| Compound | Space group | Case | Method | Result |
|---|---|---|---|---|
| MoS3SeTa | R3m | - | rVV10 | density of states within about 0.4 eV of the Fermi energy 0.391 states/eV per atom |
| La5RuSe4 | I4/m | (110) surface, 13.4 Å film | r²SCAN | specific surface energy 0.63 J/m^2 |
| VCo2Ga3 | P4/mmm | - | r²SCAN | density of states within about 0.4 eV of the Fermi energy 0.570 states/eV per atom |
| B12U (001) surface | Fm-3m | 11.1 Å thick film | GGA-PBEsol | specific surface energy 4.17 J/m^2 |